First-principles data

According to r2SCAN+D3(BJ), Ba2GeI6 in R-3m has a density of 4.415 g/cm³, a mean distance to the nearest neighbour of 3.320 Å, a lattice constant a of 4.779 Å and a mean distance from the Ba site to its 6 nearest neighbours of 3.406 Å. According to HLE17, Cu2Al2SeS3 in C2 has a hole mass (harmonic mean over directions) of 1.017 m_e. According to HSE, Cs2KZrOH5 in I4mm has an energy of formation of -0.71 eV per atom. At the PET-OMat-S (machine-learned potential) level, Ba2MnO3 in Immm shows a bulk modulus of 56 GPa. According to r²SCAN, MnFeCoSn in Pmmm (with the lattice vectors of MnCoRuSn) (remark: doubtful; without LO-TO splitting) has a top optical phonon of 273 cm⁻¹. When NaNO3 (R-3c) is measured, the formation enthalpy is -467.9 kJ/mol (298 K). At the MACE-MPA-0 (machine-learned potential) level, nitratine (NaNO3) shows an energy of formation of -1.12 eV per atom. According to BEEF-vdW, PbMnF6 in R-3 has a largest spin moment on one atom of 2.718 μB. At the r²SCAN level, Ba2Sr2AsBiO in Imm2 shows a mean electron mass of 0.25 electron masses. According to r²SCAN, Ti5Ru in P4/mmm has a volume of 16.3 Å³ per atom. According to LAK, GaAlB2N4 in Pm (+1.5% equibiaxial strain in (010)) has a volume of 8.6 Å³ per atom. According to r2SCAN+D4, Ba2SrGa2 in P-3m1 has a density of states within about 0.2 eV of the Fermi level of 0.649 states/eV per atom. At the DFT-LDA level, YCuSnS3 in P21/m shows a computed smallest direct gap of 1.467 eV. At the r²SCAN level, BaLu2Se3 in P-3m1 shows a density of states within about 0.2 eV of the Fermi level of 0.418 states/eV per atom, a shear modulus (Hill average) of 36.17 GPa, a Young's modulus (Hill average) of 91.90 GPa, an elastic constant C11 of 111.5 GPa, an elastic constant C12 of 31.44 GPa and an elastic constant C13 of 54.94 GPa. At the GGA-PBEsol level, CuAu3Sn4Sb4 in P-43m shows a shear modulus (Hill average) of 10.60 GPa, a Young's modulus (Hill average) of 30.42 GPa, a highest zone-centre vibration of the computed cell of 133.6 cm⁻¹, an energy of mixing from AuSnSb and CuSnSb in the F-43m structure of 7.331 meV/atom and a Poisson's ratio (Hill average) of 0.435. According to GGA-PBEsol, BaCuZnAl in R3m has an energy of formation of -0.21 eV per atom. According to r²SCAN, NaBiTe2 in R-3m has a volume of 33.0 Å³ per atom. At the mBEEF level, GaSb-I (+1% equibiaxial strain in (001)) shows a volume of 29.5 Å³ per atom. According to r²SCAN, MgScYAl in F-43m has an energy of formation of -0.31 eV per atom. According to GGA-PBEsol, TiNiPd2 in P4/mmm (remark: without LO-TO splitting) has a top optical phonon of 234 cm⁻¹. At the GGA-PBEsol level, ZrTiPdPtSi2 in I212121 shows an energy of formation of -0.88 eV per atom. According to GGA-PBEsol, FePdPt2 in P4/mmm (-1.5% [110] uniaxial strain) has a density of states within about 0.2 eV of the Fermi level of 1.075 states/eV per atom, a largest spin moment on one atom of 3.244 μB, an energy relative to the unstrained cell of 3.115 meV/atom and a uniaxial stress, positive in tension of -4.837 GPa. According to r²SCAN, ZrTaFe2 in P4/mmm has a lowest optical phonon at the zone centre (negative if imaginary) of 101.0 cm⁻¹. According to GGA-PBEsol, Sc3GaN4 in Cmmm has a volume of 10.8 Å³ per atom. According to r2SCAN+rVV10+SOC, Mo2PdTe3Se3 in R3 has a density of states within about 0.2 eV of the Fermi level of 0.763 states/eV per atom, a largest spin moment on one atom of 0.203 μB and a largest orbital moment on one atom, in size of 0.025 μB.